formula; symmetry; case; functional; remark; result
(102)-oriented Mg₂GaSbN₄ surface; I4̄2m, tetragonal; -; r2SCAN meta-GGA; -; work function 4.57 eV
TaOF₂; P4/mmm, tetragonal; -; r2SCAN+rVV10; -; volume 16.0 Å³ per atom
TcRu; Pmma, orthorhombic; -; r2SCAN meta-GGA; -; "density 11.96 g/cm³; energy above competing phases -15 meV/atom; cohesive energy 6.36 eV/atom; states at Fermi level 0.85 per eV per atom"
ZnSi₂S; R3m, rhombohedral; temperature: 300; Boltzmann equation in PET-MAD, on a structure that the potential relaxed and DFT didn't; -; "mean lattice thermal conductivity at 300 K by the Boltzmann equation in a learned potential 22.86 W/(m K); lattice thermal conductivity in its best direction at 300 K by the Boltzmann equation in a learned potential 24.67 W/(m K); lattice thermal conductivity in its worst direction at 300 K by the Boltzmann equation in a learned potential 19.25 W/(m K); ratio of the best direction's lattice thermal conductivity to the worst's at 300 K by the Boltzmann equation in a learned potential 1.28; mean lattice thermal conductivity with one isotope of each element at 300 K by the Boltzmann equation in a learned potential 24.15 W/(m K); mean width of the phonons, as a share of their frequency, at 300 K by the Boltzmann equation in a learned potential 0.79 %"
La₃CCl₃; I4₁32, cubic; -; r2SCAN, from the optical spectrum; -; plasma energy of the free electrons 1.66 eV
Cs₂VSe₃; Cmcm, orthorhombic; temperature: 300; r2SCAN meta-GGA; -; "share of the heat-carrying phonons' scattering that is by four-phonon collisions at 300 K by the Boltzmann equation in r2SCAN 16.0 %; free path beyond which half of the heat is carried at 300 K by the Boltzmann equation in r2SCAN 3.0 nm"
Be₂(NH₃)B₄N₄F₄; R3, rhombohedral; -; HSE06 hybrid DFT; or more; hole mass in HSE06, in the heaviest direction 50 mₑ
B19 MgCd; -; -; revTPSS; -; net magnetic moment 0.00 μB per atom
TaW₇; Im3̄m, cubic; -; r2SCAN meta-GGA; -; "density 18.94 g/cm³; energy above competing phases 2 meV/atom; cohesive energy 8.02 eV/atom; states at Fermi level 0.36 per eV per atom"
2H-GaSb; -; temperature: 300; derived from AMSET without the carriers' screening of phonons (r2SCAN's bands fitted to HSE06's, with spin-orbit coupling), and from the phonons' Boltzmann equation (r2SCAN); -; peak figure of merit with electrons at 900 K for the lattice scaled from 300 K 0.49
NbSi₂N₄; P6₃/mmc, hexagonal; -; r2SCAN with the gap of HSE06, with independent particles; -; "film's extinction coefficient k at 248 nm 0.73; film's refractive index n at 248 nm 2.64"
CsLiGa₂S₂Cl₄; C2/c, monoclinic; -; HSE06 hybrid DFT; -; volume 32.3 Å³ per atom
Ra₆YAc(BO₃)₆; R3̄, rhombohedral; -; PBE0; -; net magnetic moment 0.00 μB per atom
chalcopyrite MgSnSb₂; -; temperature: 300; derived from AMSET without the carriers' screening of phonons (r2SCAN's bands fitted to HSE06's, with spin-orbit coupling), and from the phonons' Boltzmann equation (r2SCAN); -; peak figure of merit with holes at 900 K for the lattice scaled from 300 K 0.79
Ir₄BeSi₂; Pnma, orthorhombic; -; r2SCAN meta-GGA; -; "shear modulus 108 GPa; Young's modulus 285 GPa"
Zr₂B₃; Cmcm, orthorhombic; -; r2SCAN meta-GGA; -; volume 11.6 Å³ per atom